InCu2S3 (Fdd2) by Boltzmann equation in r2SCAN (remark: without scattering by electrons; metallic, and in good metals electrons carry most of the heat; the lattice part leaves out scattering by electrons, so may be too high) -> isotropic average of the lattice thermal conductivity at 300 K at the r2SCAN level 10.77 W/(m·K)
SnLa3Te2 (C2/c) by r²SCAN -> minimum plasma energy over polarizations 3.04 eV, median-to-maximum ratio of the plasma frequencies along the three principal axes 1, solar absorptance α_s (flat surface) 64 %, visible light transmission (VLT) at 10 nm film thickness 43 %, −Re(ε)/Im(ε) at a wavelength of 633 nm 0.00, power reflection coefficient at 633 nm 35 %